Crystal  Symmetry  measured  Method  Remark  Energy of formation [eV/atom]
ordered Ta0.5Nb0.5N  P3m1  -  WC  doubtful: it includes the strain energy of another functional's geometry  -1.10
GaIn2N3  Cmcm  -  PET-MAD-S 1.6 (machine-learned potential)  doubtful: it includes the strain energy of another functional's geometry  -0.12
rock-salt SiC  Fm-3m  SiC (cubic, beta, F-43m): formation enthalpy -65.3 kJ/mol (298.15 K)  rev-vdW-DF2  -  0.44
ScGaMgO4  R3m  -  MACE-MPA-0 (machine-learned potential)  -  -2.83
CdInGe  F-43m  -  PET-OMAD-S (machine-learned potential)  -  0.13
ZrReS4  P-6m2  -  SCAN  doubtful: it includes the strain energy of another functional's geometry  -0.92
SnPb3SSe2Te  Fmm2  -  PBE  doubtful: it includes the strain energy of another functional's geometry  -0.45
ordered Mg0.75Zn0.25S0.75Se0.25  Pm  -  PET-MAD-S 1.6+D3(BJ) (machine-learned potential)  -  -1.50
ordered Si0.5Sn0.5  P6_3/mmc  -  SCAN  doubtful: it includes the strain energy of another functional's geometry  0.53
ordered Sc0.5In0.5N  R-3m  -  PBE  -  -0.78
Sr2CaGa3Sn3H3  R3  -  PBEsol  -  -0.49
TaNb2N3  Immm  -  PBEsol  -  -1.18
CSi5  Cmc21  -  SevenNet-l3i5 (machine-learned potential)  -  0.26
HfHgGa  P-6m2  -  AM05  doubtful: it includes the strain energy of another functional's geometry  -0.20
In2GaSbAs2  Cm  -  PET-OMat-S (machine-learned potential)  -  -0.19
MoReS4  Cm  -  r²SCAN+D3(BJ)  -  -0.74
NbSi7C8  P3m1  -  MS2  doubtful: it includes the strain energy of another functional's geometry  -0.15
Rb2AgSbI6  P4/mmm  -  MACE-MPA-0 (machine-learned potential)  -  -0.91
ordered Sn0.25Ge0.25Si0.5O2  P3  -  revTPSS  doubtful: it includes the strain energy of another functional's geometry  -2.10
Sn5Ge3C4  P3m1  -  MACE-MPA-0 (machine-learned potential)  -  0.54
WSO6  P4mm  -  r²SCAN  -  -1.40
ordered CaZr0.5Ti0.5O3  Fm-3m  -  vdW-DF  -  -3.41
ordered VGe0.25Si1.75  C2  -  LDA  doubtful: it includes the strain energy of another functional's geometry  -0.50
Ba2SiN2Cl2  C2/m  -  r²SCAN+rVV10  -  -1.66